Calculated properties

At the DFT-PBE level, an In substitutional on Sn in barium orthostannate (Ba2SnO4) in I4/mmm (1-in-5 replacement) shows a theoretical maximum gap around the Fermi energy of 2.526 eV and a theoretical electronic gap between occupied and empty levels of 0.000 eV.